Computed values

DFT-r2SCAN predicts that an In atom (bonded to 5 O; 3.80 Å from the defect) at an O vacancy holding one H (charge +1; as H on metal; the missing O was bonded to 1 In, 2 Ga and 1 Zn; nearest metals Ga at 1.9 Å, Ga at 2.2 Å, In at 2.3 Å, Zn at 2.5 Å and Ga at 3.0 Å) in a-InGaZnO₄ (low density, 4.75 g/cc) (remark: such values missed their lab check, which had only other elements; a learned potential made the glass) has a C_Q(¹¹⁵In) of -221 MHz and an EFG asymmetry parameter η of 0.25.